Calculated properties

DFT (r2SCAN) run on NbW in P4/nmm, no. 129, neutral niobium-on-tungsten antisite defect, supercell of 32 atoms finished: average nearest-neighbor outward relaxation at the defect site = 0.018 Å, largest displacement of a host atom = 0.020 Å
DFT (r2SCAN) run on ZrTi5C6 in P-3m1, neutral C vacancy (site 2 of 3), 48-atom cell finished: average nearest-neighbor outward relaxation at the defect site = 0.090 Å, largest displacement of a host atom = 0.094 Å